tetragonal Fe4IrAl5 (P4/mmm), (110) surface, thickness t = 8.2 Å / GAM / magnetic moment 0.87 μB/atom
hexagonal UCuGe (P-6m2), (11-20) surface, thickness t = 4.1 Å / r²SCAN / magnetic moment 1.04 μB/atom